Mg3MoN3 (space group Cmcm) | WC | D(E) averaged from about 0.4 eV below to about 0.4 eV above E_F 0.132 states/eV per atom